Computed values

Crystal; Symmetry; Case; Functional; Result; expt.
cubic GaN; -; +3.6% shear strain between [110] and [001]; r2SCAN; computed band gap 1.98 eV; unstrained GaN (zincblende, F-43m): band gap = 3.23 eV (298 K)
V2CN; Amm2; -; PBEsol; formation energy -0.60 eV/atom; -
Tl4H4Te3Se; No. 1; -; PBEsol+D3(BJ); computed band gap 0.41 eV; -
Li2AlIrO4; No. 10; -; N12; formation energy -1.82 eV/atom; -